First-principles data

According to r²SCAN, LaVO4 in P21/c has a mean La Bader volume of 17.9 Å3, a mean V Bader volume of 7.4 Å3 and a mean O Bader volume of 14.6 Å3. According to r²SCAN, CaIn2Ga in P4/mmm, No. 123 has a mean Ca Bader volume of 14.0 Å3, a mean In Bader volume of 27.7 Å3 and a mean Ga Bader volume of 25.7 Å3. At the r²SCAN level, Li3Pt2As in I41/amd, No. 141 shows a mean Li Bader volume of 3.1 Å3, a mean Pt Bader volume of 25.4 Å3 and a mean As Bader volume of 20.7 Å3. At the r²SCAN level, Sr2Cu(SeO3)3 in P-1, No. 2 shows a mean Sr Bader volume of 17.1 Å3, a mean Cu Bader volume of 9.8 Å3, a mean Se Bader volume of 15.6 Å3 and a mean O Bader volume of 14.8 Å3. At the r²SCAN level, La2YNi in Cmcm shows a mean La Bader volume of 29.4 Å3, a mean Y Bader volume of 27.8 Å3 and a mean Ni Bader volume of 28.4 Å3. At the r²SCAN+rVV10 level, C7H12NO5P in P-1, No. 2 shows a mean C Bader volume of 10.4 Å3, a mean H Bader volume of 4.5 Å3, a mean P Bader volume of 2.9 Å3, a mean O Bader volume of 16.3 Å3 and a mean N Bader volume of 12.8 Å3. At the r²SCAN level, VCrP2 in Pmc21, No. 26 shows a mean V Bader volume of 9.7 Å3, a mean Cr Bader volume of 9.9 Å3 and a mean P Bader volume of 18.5 Å3. At the r²SCAN level, YMn2Al10 in Cmcm, No. 63 shows a mean Y Bader volume of 15.9 Å3, a mean Mn Bader volume of 21.8 Å3 and a mean Al Bader volume of 15.0 Å3. At the r²SCAN level, NiPd4In5 in P4/mmm, No. 123 shows a mean Ni Bader volume of 14.2 Å3, a mean Pd Bader volume of 18.4 Å3 and a mean In Bader volume of 16.4 Å3. According to r²SCAN, Er2ReC2 in Pnma, No. 62 has a mean Er Bader volume of 15.0 Å3, a mean Re Bader volume of 21.9 Å3 and a mean C Bader volume of 14.0 Å3. According to r²SCAN, CaYB in Cmcm, No. 63 has a mean Ca Bader volume of 23.5 Å3, a mean Y Bader volume of 26.1 Å3 and a mean B Bader volume of 16.6 Å3. At the r²SCAN level, SrIrSiN in P4/nmm shows a mean Sr Bader volume of 17.8 Å3, a mean Ir Bader volume of 23.2 Å3, a mean Si Bader volume of 6.5 Å3 and a mean N Bader volume of 20.2 Å3. At the r²SCAN+U level, Sr4MnTiO8 in Cmmm, No. 65 shows a mean Sr Bader volume of 16.1 Å3, a mean Mn Bader volume of 6.5 Å3, a mean Ti Bader volume of 6.6 Å3 and a mean O Bader volume of 13.4 Å3. According to r²SCAN, Ta2FePd9 in P4/mmm, No. 123 has a mean Ta Bader volume of 12.8 Å3, a mean Fe Bader volume of 11.6 Å3 and a mean Pd Bader volume of 15.9 Å3. According to r²SCAN, Sr2NiRhGa4 in Amm2, No. 38 has a mean Sr Bader volume of 19.8 Å3, a mean Ni Bader volume of 17.3 Å3, a mean Rh Bader volume of 23.0 Å3 and a mean Ga Bader volume of 21.4 Å3. At the r²SCAN level, Cu2Au6Zn in C2/m, No. 12 shows a mean Cu Bader volume of 11.4 Å3, a mean Au Bader volume of 18.1 Å3 and a mean Zn Bader volume of 11.1 Å3. According to r²SCAN+rVV10, Zn3PAt3 in Pm, No. 6 has a mean Zn Bader volume of 16.8 Å3, a mean P Bader volume of 28.3 Å3 and a mean At Bader volume of 46.1 Å3. According to r²SCAN, Y2Pt2Zn15 in R-3m, No. 166 has a mean Y Bader volume of 16.1 Å3, a mean Pt Bader volume of 21.1 Å3 and a mean Zn Bader volume of 14.7 Å3. At the r²SCAN level, Sr2Ga2Ge in C2/m, No. 12 shows a mean Sr Bader volume of 21.3 Å3, a mean Ga Bader volume of 30.8 Å3 and a mean Ge Bader volume of 31.2 Å3. At the r²SCAN level, CaAl3 in P63/mmc, No. 194 shows a mean Ca Bader volume of 14.7 Å3 and a mean Al Bader volume of 22.2 Å3. According to r²SCAN, Y2Ag3Si in Fmmm has a mean Y Bader volume of 16.2 Å3, a mean Ag Bader volume of 24.0 Å3 and a mean Si Bader volume of 23.8 Å3. According to r²SCAN+rVV10, NiN2Se2 in C2/m, No. 12 has a mean Ni Bader volume of 10.2 Å3, a mean N Bader volume of 17.8 Å3 and a mean Se Bader volume of 26.9 Å3. At the r²SCAN level, MoRhPt3 in Cm, No. 8 shows a mean Mo Bader volume of 12.2 Å3, a mean Rh Bader volume of 14.1 Å3 and a mean Pt Bader volume of 16.2 Å3. According to r²SCAN, ThCu5In in Pnma, No. 62 has a mean Th Bader volume of 21.6 Å3, a mean Cu Bader volume of 13.9 Å3 and a mean In Bader volume of 19.5 Å3. According to r²SCAN, CaAuAl6 in P4/mmm, No. 123 has a mean Ca Bader volume of 14.9 Å3, a mean Au Bader volume of 37.8 Å3 and a mean Al Bader volume of 17.0 Å3. According to r²SCAN, Y3ZnSi3 in Imm2, No. 44 has a mean Y Bader volume of 16.8 Å3, a mean Zn Bader volume of 19.2 Å3 and a mean Si Bader volume of 25.7 Å3. According to r²SCAN+U, KPb2NpBr8 in P2/m has a mean K Bader volume of 21.9 Å3, a mean Pb Bader volume of 26.4 Å3, a mean Np Bader volume of 22.4 Å3 and a mean Br Bader volume of 43.1 Å3. According to r²SCAN, Sc6Ru2Al in Immm, No. 71 has a mean Sc Bader volume of 14.4 Å3, a mean Ru Bader volume of 32.3 Å3 and a mean Al Bader volume of 35.3 Å3. At the r²SCAN level, Hf4C3P in R-3m, No. 166 shows a mean Hf Bader volume of 11.6 Å3, a mean C Bader volume of 14.4 Å3 and a mean P Bader volume of 20.6 Å3. At the r²SCAN+rVV10 level, C12H10Na2O6P2 in C2/c shows a mean Na Bader volume of 8.4 Å3, a mean H Bader volume of 5.3 Å3, a mean C Bader volume of 11.4 Å3, a mean P Bader volume of 3.4 Å3 and a mean O Bader volume of 18.0 Å3. At the r²SCAN level, Y3Mg3Ir2Pd in P-62m, No. 189 shows a mean Y Bader volume of 16.1 Å3, a mean Mg Bader volume of 7.2 Å3, a mean Ir Bader volume of 38.3 Å3 and a mean Pd Bader volume of 40.2 Å3. According to r²SCAN, HfTaPt4 in C2/m, No. 12 has a mean Hf Bader volume of 11.8 Å3, a mean Ta Bader volume of 12.0 Å3 and a mean Pt Bader volume of 19.0 Å3.